First-principles data

## Rb4Np3PuSe8 [R-3m]
r²SCAN+rVV10 results
average Bader volume per Rb atom: 28.6 Å³
average Bader volume per Np atom: 22.5 Å³
average Bader volume per Pu atom: 22.2 Å³
average Bader volume per Se atom: 38.4 Å³

## InGaSe3 [C2/m]
r²SCAN+rVV10 results
average Bader volume per In atom: 19.2 Å³
average Bader volume per Ga atom: 15.0 Å³
average Bader volume per Se atom: 32.6 Å³

## ScSe [P63/mmc]
DFT-r2SCAN results
average Bader volume per Sc atom: 11.7 Å³
average Bader volume per Se atom: 29.6 Å³

## Ca2PdAu [P4/mmm]
DFT-r2SCAN results
average Bader volume per Ca atom: 13.7 Å³
average Bader volume per Pd atom: 30.4 Å³
average Bader volume per Au atom: 32.4 Å³

## Mn3Pd12Te [P4/mmm]
DFT-r2SCAN results
average Bader volume per Mn atom: 10.9 Å³
average Bader volume per Pd atom: 16.1 Å³
average Bader volume per Te atom: 18.6 Å³

## U6Co12Ge4C [Im-3m]
DFT-r2SCAN results
average Bader volume per U atom: 18.6 Å³
average Bader volume per Co atom: 11.8 Å³
average Bader volume per Ge atom: 16.5 Å³
average Bader volume per C atom: 12.1 Å³

## Cs2AmNb2O7 [Cmcm]
DFT-r2SCAN results
average Bader volume per Cs atom: 31.8 Å³
average Bader volume per Am atom: 18.4 Å³
average Bader volume per Nb atom: 9.2 Å³
average Bader volume per O atom: 13.4 Å³

## U2H2BrCl3 [P3m1]
r²SCAN+rVV10 results
average Bader volume per U atom: 20.0 Å³
average Bader volume per H atom: 7.2 Å³
average Bader volume per Br atom: 33.5 Å³
average Bader volume per Cl atom: 29.3 Å³

## ZrTa5Nb4 [P4/mmm]
DFT-r2SCAN results
average Bader volume per Zr atom: 16.7 Å³
average Bader volume per Ta atom: 19.9 Å³
average Bader volume per Nb atom: 17.3 Å³

## C16H18Cu3N2O18P4 [P-1]
r²SCAN+rVV10 results
average Bader volume per N atom: 14.3 Å³
average Bader volume per H atom: 4.3 Å³
average Bader volume per Cu atom: 11.7 Å³
average Bader volume per C atom: 9.0 Å³
average Bader volume per P atom: 3.5 Å³
average Bader volume per O atom: 15.9 Å³

## C14H16O4 [P-1]
r²SCAN+rVV10 results
average Bader volume per C atom: 9.0 Å³
average Bader volume per H atom: 6.3 Å³
average Bader volume per O atom: 15.3 Å³

## C6H3ClN2O4 [P2_12_12_1]
r²SCAN+rVV10 results
average Bader volume per C atom: 9.9 Å³
average Bader volume per H atom: 5.6 Å³
average Bader volume per O atom: 15.8 Å³
average Bader volume per N atom: 6.8 Å³
average Bader volume per Cl atom: 28.7 Å³